DFT results

| compound | case | functional | result |
|---|---|---|---|
| gaseous InBr3(OMe2)⁺ | doublet, cation of: tribromo(dimethyl ether)indium | ωB97X-D3(BJ) | maximum Hirshfeld atomic spin population for Br 0.50; Hirshfeld spin population on the dimethyl ether ligand 0.00 |
| gaseous BBr3(py)⁻ | doublet, anion of: tribromo(pyridine)boron | ωB97X-D3(BJ) | maximum Hirshfeld atomic spin population for Br 0.02; Hirshfeld spin population on the pyridine ligand 0.94 |
| gaseous BBr3(NCMe)⁺ | doublet, cation of: (acetonitrile)tribromoboron | ωB97X-D3(BJ) | maximum Hirshfeld atomic spin population for Br 0.49; Hirshfeld spin population on the acetonitrile ligand 0.00 |
| gaseous InBr3(C2H4)⁺ | doublet, cation of: tribromo(ethylene)indium | ωB97X-D3(BJ) | maximum Hirshfeld atomic spin population for Br 0.50; Hirshfeld spin population on the ethylene ligand 0.00 |
| gaseous InBr3(CO)⁺ | doublet, cation of: tribromo(carbonyl)indium | ωB97X-D3(BJ) | maximum Hirshfeld atomic spin population for Br 0.50; Hirshfeld spin population on the carbonyl ligand 0.00 |
| gaseous InBr3(SMe2)⁻ | doublet, anion of: tribromo(dimethyl sulfide)indium | ωB97X-D3(BJ) | maximum Hirshfeld atomic spin population for Br 0.16; Hirshfeld spin population on the dimethyl sulfide ligand 0.01 |
| gaseous BBr2I⁺ | doublet, cation of: dibromoiodoborane | ωB97X-D3(BJ) | maximum Hirshfeld atomic spin population for Br 0.26; Hirshfeld spin population on the I atom 0.73 |
| gaseous SnBr3I⁺ | doublet, cation of: tribromoiodotin | ωB97X-D3(BJ) | maximum Hirshfeld atomic spin population for Br 0.33; Hirshfeld spin population on the I atom 0.67 |